Calculated properties

When the reaction Mo(NtBu)2(NMe2)2 → Mo(NtBu)(NMe2)2* + NtBu* (Mo(NtBu)2(NMe2)2 = bis(tert-butylimido)bis(dimethylamido)molybdenum) at a full inhibitor layer of 3-hexyne (bound by hexyne → C6H9* + ½ H2; 3.3 per nm²), less one molecule per cell, on Mo (110), bare (slab cell with a surface area of 1.54 nm²) is calculated with r²SCAN+rVV10 (remark: not checked against measurements; the inhibitors move aside, over an unknown barrier), the ΔEr for forming the adsorbed products from the non-interacting reactants is 0.46 eV.

When the reaction [C2H3O2]* + Hf(MeCp)2Me2 → Me* + [C2H3O2]Hf(MeCp)2Me (Hf(MeCp)2Me2 = dimethylbis(methylcyclopentadienyl)hafnium) at a full inhibitor layer of acetic acid (bound by AcOH + OH* → C2H3O2* + H2O; 3.4 per nm²) on amorphous SiO2 with 4.1 OH per 100 Å² of surface (slab cell with a surface area of 1.45 nm²) is calculated with ωB97M-V//r²SCAN+rVV10 (remark: not checked against measurements; one patch of a glass that a learned potential made; the separated products may be too high; the slab has a lower form), the overall reaction energy, separated reactants to separated products is -0.28 eV.